## CaTbInBr$_6$ (calcium terbium indium bromide) (P-31c, #163)
r2SCAN+rVV10 results
electron effective mass: 1.20 m0

## Ba$_3$ZnRu$_2$O$_9$ (barium zinc ruthenium oxide) (P-3m1, #164)
r²SCAN results
electron effective mass: 3.00 m0